Task: estimate the optB88-vdW//rev-vdW-DF2 result for the reaction RhCl(CO)2* + AlH2* → Rh(CO)2* + AlH2Cl* on Al/Rh-terminated RhAl(110) (remark: the same calculation in rev-vdW-DF2 missed its lab check; the saddle is only one stage's, and another may be higher; DFT didn't follow the whole path; the saddle is mainly another motion than the bond's breaking).
Answer: activation barrier from the separately adsorbed reactants 0.27 eV

Q: What does rev-vdW-DF2 give for the reaction TiI4* + SiI3* → TiI3* + SiI4* on Si-terminated C49-TiSi2(021) (axes a < c < b) (remark: this method missed its lab check; the surface itself rearranges; an adsorbate has partly split; close to its periodic image, so may depend on the cell's size; further bonds break past the saddle; the top lies below the separated reactants or products)?
A: The activation barrier from the separately adsorbed reactants is 0.51 eV.

Q: What does r2SCAN+rVV10//rev-vdW-DF2 give for the reaction Ru(Me-amd)2(CO)2* + H* → Ru(Me-amd)(CO)2* + HMe-amd* on Ru(0001) precovered with 5.0 H per nm² (1.59 nm² cell, HMe-amd: N,N'-dimethylacetamidine, Me-amd: N,N'-dimethylacetamidinate) (remark: the same calculation in rev-vdW-DF2 missed its lab check on clean surfaces' barriers; the saddle has no imaginary mode on a rigid slab; the search may have missed a lower arrangement of the layer; the barrier may be too low, as DFT didn't follow the whole path; DFT didn't follow the whole path)?
A: The activation barrier from the separately adsorbed reactants is 0.80 eV.

Task: estimate the RPBE//rev-vdW-DF2 result for Rh(CH₂CHCH₂)₂* + O* → Rh(CH₂CHCH₂)* + CH₂CH(CH₂)O* on Rh(211) (remark: the path may rise further; a much lower path may exist; only an estimate, as no saddle converged).
Answer: activation barrier from the separately adsorbed reactants 2.70 eV

Task: estimate the r2SCAN+rVV10//rev-vdW-DF2 result for MeC(NMe)2* + CH₃CH₂OH* → MeC(NMe)(NHMe)* + CH₃CH₂O* on Cu(111) (HMe-amd: N,N'-dimethylacetamidine, Me-amd: N,N'-dimethylacetamidinate) (remark: the same calculation in rev-vdW-DF2 missed its lab check; the top lies below the separated reactants or products).
Answer: activation barrier from the separately adsorbed reactants -0.04 eV

Task: estimate the r2SCAN+rVV10//rev-vdW-DF2 result for the reaction of adsorbed RhCl(PF₃)₂ with adsorbed H to form adsorbed Rh(PF₃)₂ and HCl on silicon-terminated RhSi(011) (MnP-type structure with b < a < c) (remark: the same calculation in rev-vdW-DF2 missed its lab check).
Answer: activation barrier from the separately adsorbed reactants 1.51 eV

Q: What does r2SCAN+rVV10//rev-vdW-DF2 give for the surface step MoCl₄* + SiI₃* → MoCl₃* + SiClI₃* on the silicon-terminated (110) face of Mo₃Si (remark: the same calculation in rev-vdW-DF2 missed its lab check)?
A: The activation barrier from the separately adsorbed reactants is 1.11 eV.

Q: What does r2SCAN+rVV10//rev-vdW-DF2 give for the surface reaction Al(CH₃)₂(ads) + IrCl(CO)₃(ads) → Al(CH₃)₂Cl(ads) + Ir(CO)₃(ads) on Al/Ir-terminated IrAl(110) (remark: the same calculation in rev-vdW-DF2 missed its lab check)?
A: The activation barrier from the separately adsorbed reactants is 0.60 eV.